DFT results

| crystal | space group | theory | result |
|---|---|---|---|
| Sc2LiF7 | P4/mbm | HSE06 | theoretical E_gap 7.79 eV |
| Au2La | I4/mmm | r²SCAN | magnetic moment 0.00 μB per atom |